formula & space group & system & theory & remark & result \\
\hline
ScInSe2 & P63/mmc & in the ScInS2 lattice & HSE06 & - & wavenumber of the lowest-lying optical phonon at the Brillouin zone centre (negative if imaginary) 49.54 cm^-1 \\
Sr2LaRuO6 & R-3 & - & HSE06 & not the ground state & maximum phonon frequency at Γ (simulation cell) 746.3 cm^-1; maximum spin magnetic moment on a single atom 1.902 Bohr magnetons \\
Mg2SnPbS2Se2 & Cm & -1% [001] uniaxial strain & r²SCAN & - & distance from Pb to its farthest first-shell neighbor 3.261 angstrom; mean transverse normal strain 0.288 % \\
caesium hexafluoroosmate(V) & R-3m & strained +3.6% in shear between [1-100] and [11-20] & MACE-MPA-0 (machine-learned potential) & - & strain-induced change in total energy 0.646 meV/atom; shearing stress 0.269 GPa \\